{"compound": "manganese gallium nitride Mn3GaN", "space_group": "Pm-3m", "lab value": "ordered moment 2.34 μB (cubic, for Mn, 4.2 K)", "method": "DFT (r2SCAN)", "largest atomic magnetic moment [μB]": 3.14, "μ_0M_s [T]": 0.64, "unsigned degree of spin polarisation at EF [%]": 14, "lowest energy among non-FM spin configurations, referenced to FM [meV per magnetic atom]": -108}
{"compound": "Ni3Pt13Cu2", "space_group": "P-31m", "method": "DFT (r2SCAN)", "largest atomic magnetic moment [μB]": 1.14, "μ_0M_s [T]": 0.20, "unsigned degree of spin polarisation at EF [%]": 8, "lowest energy among non-FM spin configurations, referenced to FM [meV per magnetic atom]": 16}
{"compound": "Nb4Fe5Al3 intermetallic", "space_group": "R-3m", "method": "DFT (r2SCAN)", "largest atomic magnetic moment [μB]": 2.42, "μ_0M_s [T]": 0.00, "unsigned degree of spin polarisation at EF [%]": 0.00, "lowest energy among non-FM spin configurations, referenced to FM [meV per magnetic atom]": -64.7}
{"compound": "VFe3Co4 intermetallic", "space_group": "R-3m", "method": "DFT (r2SCAN)", "largest atomic magnetic moment [μB]": 3.13, "μ_0M_s [T]": 2.05, "unsigned degree of spin polarisation at EF [%]": 20, "lowest energy among non-FM spin configurations, referenced to FM [meV per magnetic atom]": 46.4}
{"compound": "KBa2SrRu2O9", "space_group": "P63/mmc", "method": "DFT (r2SCAN)", "largest atomic magnetic moment [μB]": 1.19, "μ_0M_s [T]": 0.00, "unsigned degree of spin polarisation at EF [%]": 0.00, "lowest energy among non-FM spin configurations, referenced to FM [meV per magnetic atom]": -17}
{"compound": "vanadium germanide VGe2", "space_group": "P6222", "method": "r²SCAN+rVV10", "largest atomic magnetic moment [μB]": 0.42, "μ_0M_s [T]": 0.11, "unsigned degree of spin polarisation at EF [%]": 34, "lowest energy among non-FM spin configurations, referenced to FM [meV per magnetic atom]": 7}
{"compound": "Fe3Al2Si3O12", "space_group": "Cc", "method": "r²SCAN+U", "remark": "the magnetic order is undecided", "largest atomic magnetic moment [μB]": 3.56, "μ_0M_s [T]": 0.00, "lowest energy among non-FM spin configurations, referenced to FM [meV per magnetic atom]": -2}
{"compound": "CsTi2W7Si18N36", "space_group": "P-6m2", "method": "DFT (r2SCAN)", "largest atomic magnetic moment [μB]": 0.13, "μ_0M_s [T]": 0.01, "unsigned degree of spin polarisation at EF [%]": 25}
{"compound": "TiPt2Zn intermetallic", "space_group": "P4/mmm", "method": "DFT (r2SCAN)", "largest atomic magnetic moment [μB]": 0.71, "μ_0M_s [T]": 0.00, "unsigned degree of spin polarisation at EF [%]": 0.00, "lowest energy among non-FM spin configurations, referenced to FM [meV per magnetic atom]": -27}
{"compound": "Co9Ru9InGaAl16", "space_group": "Pmmm", "method": "DFT (r2SCAN)", "largest atomic magnetic moment [μB]": 0.91, "μ_0M_s [T]": 0.00, "unsigned degree of spin polarisation at EF [%]": 0.00, "lowest energy among non-FM spin configurations, referenced to FM [meV per magnetic atom]": -26}
{"compound": "iron cobalt gallium antimonide Fe4Co2GaSb2", "space_group": "Cmcm", "method": "DFT (r2SCAN)", "largest atomic magnetic moment [μB]": 2.94, "μ_0M_s [T]": 1.21, "unsigned degree of spin polarisation at EF [%]": 24}
{"compound": "Ti4CuAu3 intermetallic", "space_group": "Pmm2", "method": "DFT (PBEsol)", "largest atomic magnetic moment [μB]": 0.55, "μ_0M_s [T]": 0.00, "unsigned degree of spin polarisation at EF [%]": 0.00, "lowest energy among non-FM spin configurations, referenced to FM [meV per magnetic atom]": -15}
{"compound": "Zn15Ni13Mn2O30(OH)2", "space_group": "Cm", "method": "r²SCAN+U", "largest atomic magnetic moment [μB]": 4.17, "μ_0M_s [T]": 0.00, "lowest energy among non-FM spin configurations, referenced to FM [meV per magnetic atom]": -7}
{"compound": "Ba15AgCu8W8O48", "space_group": "Pmm2", "method": "r²SCAN+U", "remark": "the magnetic order is undecided", "largest atomic magnetic moment [μB]": 0.74, "μ_0M_s [T]": 0.01, "lowest energy among non-FM spin configurations, referenced to FM [meV per magnetic atom]": -18.6}
{"compound": "barium tantalum vanadium oxide Ba3Ta2VO9", "space_group": "P-3m1", "method": "DFT (r2SCAN)", "largest atomic magnetic moment [μB]": 2.00, "μ_0M_s [T]": 0.00, "lowest energy among non-FM spin configurations, referenced to FM [meV per magnetic atom]": -62}
{"compound": "nickel zinc aluminum arsenide Ni15Zn12Al2As2", "space_group": "R-3m", "method": "DFT (r2SCAN)", "remark": "the magnetic order is undecided", "largest atomic magnetic moment [μB]": 0.23, "μ_0M_s [T]": 0.06, "unsigned degree of spin polarisation at EF [%]": 20, "lowest energy among non-FM spin configurations, referenced to FM [meV per magnetic atom]": 0.0}